DFT results

Within HSE06, the (110) surface of antifluorite K2O (space group Fm-3m) (11.2 Å film) is found to have an EA of 1.25 eV.

Within PBEsol, TiGeO$_4$(001) surface (space group P2$_1$/c) (film 9.8 angstroms in thickness) is found to have an EA of 4.84 eV.

The (110) surface of SnGe (space group F-43m) (6.5 Å film, hydrogen-capped) was studied in r2SCAN, where its EA equals 3.51 eV.

Within WC, SC16 GaAs(110) surface (film 4.9 angstroms in thickness) (remark: doubtful: the cells may differ in a second way, such as a distortion that only some of them made, so their differences needn't come from the stated change) is found to have an EA of 4.20 eV. Measurements on GaAs (F-43m) find an electron affinity of 4.07 eV (single crystal, (110) face, photoelectric threshold minus gap).

B1 YN(110) surface (film 3.5 angstroms in thickness) was studied in PBEsol, where its EA equals 1.89 eV.

InP(110) surface (film 10.5 angstroms in thickness) was studied in HSE06@PBE, where its EA equals 3.95 eV. Measurements on it find an electron affinity of 4.38 eV (single crystal, (110) face, photoelectric threshold minus gap).

ZrO$_2$(100) surface (space group P4$_2$/nmc) (film 16.3 angstroms in thickness) was studied in HSE06@PBE, where its EA equals 1.44 eV. Experiment gives ZrO2 (phase not stated) an electron affinity of 2.5 eV.

ordered Sr$_{0.5}$Ca$_{0.5}$Br$_2$(11$\bar{2}$0) surface (space group R$\bar{3}$m) (film 10.4 angstroms in thickness) was studied in HSE06@PBE, where its EA equals 1.97 eV.

Within optB88-vdW, TiPdSi$_2$(010) surface (space group Pmc2$_1$) (film 4.8 angstroms in thickness) is found to have an EA of 4.62 eV.

Within LDA, a sheet of SnHfO$_3$ (space group R$\bar{3}$) (2 layers thick) is found to have an EA of 2.71 eV.

Within PBE+D3(BJ), a sheet of Bi$_2$Te$_3$ (space group R$\bar{3}$m) (2 layers thick) is found to have an EA of 4.39 eV. When Bi2Te3 (R-3m) is measured, the electron affinity is 5.2 eV.

Within PBE, MgSiO$_3$(001) surface (space group C2/m) (film 11.1 angstroms in thickness) is found to have an EA of 3.50 eV.

Within PBEsol, SnGeSi(001) surface (space group C2/m) (5.3 Å thick hydrogen-passivated film) is found to have an EA of 3.79 eV.

Within PBEsol, Rb$_2$PtI$_6$(111) surface (space group Fm$\bar{3}$m) (film 12.9 angstroms in thickness) is found to have an EA of 4.87 eV.

Within HSEsol, a sheet of BiSb$_3$Te$_6$ (space group Pm) (2 layers thick) is found to have an EA of 4.39 eV.

perovskite LaScO$_3$(100) surface (film 11.5 angstroms in thickness) was studied in PBE, where its EA equals 1.72 eV.

A (001) film of SiO$_2$ (around 8 Å in thickness) was studied in PBE, where its EA equals 4.37 eV.

Ag$_2$GeS$_3$(100) surface (space group Cmc2$_1$) (film 11.7 angstroms in thickness) was studied in LAK, where its EA equals 4.16 eV.

Within PBEsol, ordered Sn$_{0.5}$Ge$_{0.5}$O$_2$(100) surface (space group Cmmm) (film 9.7 angstroms in thickness) is found to have an EA of 7.09 eV.

Within PBEsol, In$_3$Al$_2$P$_3$As$_2$(010) surface (space group Cm) (film 8.2 angstroms in thickness) is found to have an EA of 4.08 eV.

A sheet of ZrSnS$_4$ was studied in HSE06, where its EA equals 6.05 eV.

Within PBE+D3(BJ), a sheet of Sb4S3Se3 (space group Pmc21) (1 layer) (remark: doubtful) is found to have an EA of 4.42 eV.

The (11-20) surface of ZnPbNP (space group P3m1) (3.8 Å film) was studied in PBE+D3(BJ), where its EA equals 4.72 eV.

Within PBEsol, BaPbS$_2$(11$\bar{2}$0) surface (space group R$\bar{3}$m) (film 8.7 angstroms in thickness) is found to have an EA of 2.07 eV.